Calculated properties

* MnIn₁₂ (Im-3), at 2 GPa: PBEsol density of states within about 0.4 eV of the Fermi energy 0.507 states/eV per atom, near-EF spin polarization -17.93 %, largest atomic spin magnetic moment 3.344 Bohr magnetons
* MnCu₁₄Sn (P4/mmm), on the lattice of MnNi14Sn: PBEsol density of states within about 0.4 eV of the Fermi energy 0.369 states/eV per atom, near-EF spin polarization -21.51 %, largest atomic spin magnetic moment 3.479 Bohr magnetons
* Ti₂ZrMoSe₈ (P2/m): LDA density of states within about 0.4 eV of the Fermi energy 0.524 states/eV per atom, largest atomic spin magnetic moment 0.000 Bohr magnetons, near-EF spin polarization 0.62 %
* Ti₁₀B₅CSi₄ (Pm): vdW-DF-C09 density of states within about 0.4 eV of the Fermi energy 0.491 states/eV per atom
* Cu₅NiAl₆ (Cmmm): PBEsol density of states within about 0.4 eV of the Fermi energy 0.233 states/eV per atom
* ScMn₃S₄ (R-3m): WC density of states within about 0.4 eV of the Fermi energy 0.446 states/eV per atom, largest atomic spin magnetic moment 3.987 Bohr magnetons
* ordered Hf₀.₇₅Zr₀.₂₅Sb₀.₅As₀.₅ (P-3m1), P-3m1 order with 20% unlike pairs: PBEsol density of states within about 0.4 eV of the Fermi energy 0.269 states/eV per atom, ΔE relative to the P3m1 configuration 0.025 meV atom⁻¹
* Ta₂TiVO₈ (Cmmm): r2SCAN density of states within about 0.4 eV of the Fermi energy 0.352 states/eV per atom, near-EF spin polarization 72.89 %, largest atomic spin magnetic moment 2.050 Bohr magnetons